Pd2NiTi3Ge2Si (space group Amm2) was studied in PBEsol, where its E_f equals -0.8 eV/atom.
Within r²SCAN, FePt6Ni (space group P4/mmm) (remark: doubtful: it includes the strain energy of another functional's geometry) is found to have an E_f of -0.2 eV/atom.
Gd3AsO7 (space group C222_1) was studied in PBEsol, where its E_f equals -3.0 eV/atom.
Ag8Tl (space group I4/mmm) was studied in BEEF-vdW, where its E_f equals 0.0 eV/atom.
Al5CoRh2W2 (space group P1) (P1 ordered phase) was studied in PBEsol, where its E_f equals -0.5 eV/atom.
CdCu2O4 (space group I4_1/a) was studied in SevenNet-l3i5 (machine-learned potential), where its E_f equals -0.7 eV/atom.
Ag2SiTe3 (space group Cc) was studied in PBEsol, where its E_f equals 0.0 eV/atom.
Within LDA, TlNbF8 (space group Amm2) (remark: doubtful: it relaxed to a cell whose proportions differ from the given one's by over 8%) is found to have an E_f of -2.7 eV/atom.
Co2Fe3 (space group C2/c) was studied in r²SCAN (remark: doubtful: a missing or small moment may come from starting with too little spin, or none), where its E_f equals 0.6 eV/atom.
Hg2Sn2S3Te (space group P4mm) was studied in TPSS, where its E_f equals -0.2 eV/atom.
Within r²SCAN, AgAlTiTe4 (space group I-4) is found to have an E_f of -0.5 eV/atom.
Ta5Nb5Mn2 (space group Pmm2) (Pmm2 order with 52% unlike pairs) was studied in MACE-MPA-0 (machine-learned potential), where its E_f equals 0.0 eV/atom.
Within LDA, Bi2Cu2O2SSe (space group P4mm) is found to have an E_f of -0.8 eV/atom.
NaScSSe (space group R3m) was studied in HSE06 (remark: doubtful: it includes the strain energy of another functional's geometry), where its E_f equals -1.9 eV/atom.
Within WC, K2CAs2 (space group I4/mmm) is found to have an E_f of 0.2 eV/atom.
Within revTPSS, Hf2La2O5Se2 (space group I4/mmm) (remark: doubtful: it includes the strain energy of another functional's geometry) is found to have an E_f of -3.1 eV/atom.
Within BLYP, ScBa2S4 (space group I4/mmm) (remark: doubtful: it includes the strain energy of another functional's geometry) is found to have an E_f of -2.0 eV/atom.
Within optB86b-vdW, HgAg4 (space group Immm) (remark: doubtful: it includes the strain energy of another functional's geometry) is found to have an E_f of 0.0 eV/atom.
VNb3Y2Ge4 (space group C222) was studied in PBEsol, where its E_f equals -0.6 eV/atom.
Within optPBE-vdW, Ba9Ge4O (space group I4/m) (remark: doubtful: it includes the strain energy of another functional's geometry) is found to have an E_f of -0.9 eV/atom.
CuLaGe (space group P6_3/mmc) was studied in PBEsol, where its E_f equals -0.7 eV/atom.
Within PET-OMat-S (machine-learned potential), MnFeHfSi2 (space group I-4m2) is found to have an E_f of -0.6 eV/atom.
Bi4ScY3O12 (space group Pm) was studied in rev-vdW-DF2 (remark: doubtful: it includes the strain energy of another functional's geometry), where its E_f equals -2.5 eV/atom.
AlIn3Sb2As2 (space group P3m1) was studied in HSE06, where its E_f equals -0.3 eV/atom.
Within r²SCAN, PbCdLi2O4 (space group Imma) (Imma-type order, 46% pairs of dissimilar atoms) is found to have an E_f of -1.5 eV/atom.
Within MACE-MPA-0 (machine-learned potential), HfSrGe2O6 (space group F-43m) is found to have an E_f of -2.4 eV/atom.
scheelite gadolinium(III) arsenate was studied in HSE06, where its E_f equals -2.4 eV/atom.
Ge4SSe2Te (space group I-4m2) was studied in WC (remark: doubtful: it includes the strain energy of another functional's geometry), where its E_f equals -0.2 eV/atom.
ZnAu2O4 (space group I4_1/a) was studied in SCAN (remark: doubtful: it includes the strain energy of another functional's geometry), where its E_f equals -0.7 eV/atom.
Within r²SCAN, H4SnNBr3 (space group R3) is found to have an E_f of -0.7 eV/atom.
Within r²SCAN, BaHOI (space group P63mc) is found to have an E_f of -2.1 eV/atom.
K2Li2RhO4 (space group C2/m) was studied in RPA@r2SCAN (remark: doubtful: it includes the strain energy of another functional's geometry), where its E_f equals -1.5 eV/atom.